First-principles data

crystal  space group  system  functional  remark  result
Ge7Si5  P3m1  +3% biaxial strain in the (10-10) plane, other dimensions held  r2SCAN  -  average nearest-neighbor distance ⟨dNN⟩ 2.432 Å; smallest first-neighbour distance of silicon 2.410 Å; longest Si–X distance (X = first-shell neighbor) 2.487 Å
SnSi3O8  C2  +1% uniaxial strain along [001], other dimensions held  LDA  -  average nearest-neighbor distance ⟨dNN⟩ 1.645 Å; smallest first-neighbour distance of silicon 1.612 Å; longest Si–X distance (X = first-shell neighbor) 1.630 Å
BiInSb2Te6  Cm  +2% [010] uniaxial strain, lateral dimensions fixed  PBE+D3(BJ)  -  average nearest-neighbor distance ⟨dNN⟩ 3.012 Å; smallest first-neighbour distance of antimony 2.945 Å; longest Sb–X distance (X = first-shell neighbor) 3.252 Å
Li2MnN2 (lithium manganese nitride)  P-3m1  +1.5% [1-100] uniaxial strain, lateral dimensions fixed  r2SCAN  -  average nearest-neighbor distance ⟨dNN⟩ 1.952 Å; smallest first-neighbour distance of lithium 1.929 Å; longest Li–X distance (X = first-shell neighbor) 1.937 Å
Al2AsSb  R3m  [1-100]–[0001] shear strain: +4.5%  PBE  -  average nearest-neighbor distance ⟨dNN⟩ 2.538 Å; smallest first-neighbour distance of antimony 2.630 Å; longest Sb–X distance (X = first-shell neighbor) 2.690 Å
Pt-Ag compound PtAg3  Pm-3m  -  PBEsol  -  average nearest-neighbor distance ⟨dNN⟩ 2.833 Å; lattice parameter along the a axis 4.007 Å; ⟨dNN⟩ (Ag site, 12-fold coordination) 2.833 Å
TaS2 (tantalum sulfide)  -  sheet, in-plane εxx = εyy = +2%  PBE  -  average nearest-neighbor distance ⟨dNN⟩ 2.493 Å; thickness between the outermost atoms 3.004 Å; smallest first-neighbour distance of tantalum 2.493 Å; longest Ta–X distance (X = first-shell neighbor) 2.493 Å
Al3As4Ga2Sb  R3m  +3.6% (10-10) biaxial strain, out-of-plane dimension fixed  PBE  -  average nearest-neighbor distance ⟨dNN⟩ 2.556 Å; smallest first-neighbour distance of gallium 2.546 Å; longest Ga–X distance (X = first-shell neighbor) 2.588 Å
HfCrN2 (hafnium chromium nitride)  P-6m2  keeping the HfMoN2 lattice  PBE  doubtful  average nearest-neighbor distance ⟨dNN⟩ 2.189 Å; ⟨dNN⟩ (Cr site, 6-fold coordination) 2.129 Å
WSSe  -  sheet, +1.5% biaxial strain in its plane  PBEsol  -  average nearest-neighbor distance ⟨dNN⟩ 2.453 Å; thickness between the outermost atoms 3.208 Å; smallest first-neighbour distance of sulfur 2.415 Å; longest S–X distance (X = first-shell neighbor) 2.415 Å
Al2GeO5  Pnma  keeping the Al2SiO5 lattice  PBEsol  -  average nearest-neighbor distance ⟨dNN⟩ 1.739 Å; ⟨dNN⟩ (Ge site, 4-fold coordination) 1.736 Å
B1 PbS  -  +1.5% (001) biaxial strain, out-of-plane dimension fixed  PBE  -  average nearest-neighbor distance ⟨dNN⟩ 3.001 Å; smallest first-neighbour distance of lead 3.001 Å; longest Pb–X distance (X = first-shell neighbor) 3.046 Å
InGaAlSb3 (indium gallium aluminum antimonide)  P3m1  [1-100]–[0001] shear strain: +6.75%  PBE  -  average nearest-neighbor distance ⟨dNN⟩ 2.716 Å; smallest first-neighbour distance of gallium 2.705 Å; longest Ga–X distance (X = first-shell neighbor) 2.747 Å
BN  -  sheet, in-plane εxx = εyy = +0.75%  PBEsol  -  average nearest-neighbor distance ⟨dNN⟩ 1.457 Å; thickness between the outermost atoms 0.000 Å; smallest first-neighbour distance of boron 1.457 Å; longest B–X distance (X = first-shell neighbor) 1.457 Å
chalcopyrite CuInTe2  -  +1.5% (100) biaxial strain, out-of-plane dimension fixed  PBEsol  -  average nearest-neighbor distance ⟨dNN⟩ 2.647 Å; smallest first-neighbour distance of indium 2.843 Å; longest In–X distance (X = first-shell neighbor) 2.843 Å
PbCdSe2 (lead cadmium selenide)  P-6m2  keeping the PbZnSe2 lattice  r2SCAN+rVV10  -  average nearest-neighbor distance ⟨dNN⟩ 2.653 Å; ⟨dNN⟩ (Cd site, 3-fold coordination) 2.533 Å